Calculated properties

CaYO2Cl [C2/m, monoclinic], S_Cl, 1 out of 6 / GW (G0W0 from r2SCAN) / theoretical widest gap in the density of states around E_F: 3.519 eV / theoretical HOMO-LUMO gap: 2.065 eV